DFT results

Crystal	Symmetry	Case	Functional	Remark	Result
Pt3PdSi2	Amm2	+1% biaxial strain in the (010) plane	WC	-	N(E) within ~0.4 eV of EF 0.186 states/eV per atom
orthorhombic tantalum tungsten nitride TaW7N8	Fmm2, orthorhombic	using the TaNb7N8 cell parameters	LDA	-	N(E) within ~0.4 eV of EF 0.492 states/eV per atom
orthorhombic Ba2Fe4P3Br3	Amm2, orthorhombic	under uniaxial strain of -3% in the [100] direction	PBEsol	-	N(E) within ~0.4 eV of EF 0.649 states/eV per atom; spin polarization near the Fermi level -26.98 %; maximum atom-resolved spin moment 2.250 μB; applied uniaxial stress (σ > 0 for tension) -1.808 GPa
orthorhombic zirconium titanium nitride Zr5TiN6	Pmmm, orthorhombic	-	PBEsol	-	N(E) within ~0.4 eV of EF 0.347 states/eV per atom
HfVO4	Pc	spins alternating (001) planes	RPBE	-	N(E) within ~0.4 eV of EF 0.348 states/eV per atom; maximum atom-resolved spin moment 0.843 μB
hexagonal Ni7Al2Ga2 intermetallic	P-6m2, hexagonal	-	PBE	-	N(E) within ~0.4 eV of EF 0.645 states/eV per atom
orthorhombic RuCoIrPtSi8	Pmm2, orthorhombic	+2.4% biaxial strain parallel to (001)	PBEsol	-	N(E) within ~0.4 eV of EF 0.321 states/eV per atom
orthorhombic titanium niobium vanadium nitride TiNb4VN6	Pmm2, orthorhombic	at 8 GPa	r²SCAN	-	N(E) within ~0.4 eV of EF 0.494 states/eV per atom
monoclinic tungsten titanium molybdenum silicide W3Ti4MoSi8	Pm, monoclinic	+0.8% biaxial strain parallel to (010)	LAK	-	N(E) within ~0.4 eV of EF 0.575 states/eV per atom
Ti6CP5	P2/m	-	PBE	doubtful: the average over energy may be far from the value at the Fermi level itself, and can even change the other way	N(E) within ~0.4 eV of EF 0.557 states/eV per atom
monoclinic tungsten molybdenum telluride WMo3Te8	Pm, monoclinic	-	LDA	-	N(E) within ~0.4 eV of EF 0.358 states/eV per atom
PbSi3C3Sn	P3m1	on the lattice of GeSi3C3Sn	rev-vdW-DF2	-	N(E) within ~0.4 eV of EF 0.231 states/eV per atom